First-principles data

PBE predicts that the (100) face of tetragonal cadmium zinc selenide Cd2ZnSe3 (I-4m2) (film thickness 4.3 Å) has a mean distance to the nearest neighbour of 2.505 Å, a distance between the film's outermost nuclei of 2.597 Å and a shortest distance between two atoms of 2.397 Å. PBE+D3(BJ) predicts that a sheet of BiSb3Se3Te3 (Pm) (1 layer) has a formation energy of -0.16 eV/atom. SevenNet-0 (machine-learned potential) predicts that the (100) face of orthorhombic magnesium zinc fluoride MgZnF4 (Cmmm) (film thickness 6.7 Å) has a surface energy of 0.40 J/m2. PBE predicts that cubic cadmium oxide CdO (Fm-3m) has a lattice constant a of 4.779 Å, a density of 7.813 g/cm³, a mean distance to the nearest neighbour of 2.390 Å and a shortest distance between two atoms of 2.390 Å. Experimentally, it has a = 4.69 Å and a density of 8.15 g/cm³ (rock-salt).